Computed values

HSE06+SOC run on ZnInGaTeS3 [P1], electrons finished: Seebeck coefficient at 600 K (doping 1e+18 per cm³) = -395 μV/K, Seebeck coefficient at 600 K (doping 1e+19 per cm³) = -207 μV/K, Seebeck coefficient at 600 K (doping 1e+20 per cm³) = -84 μV/K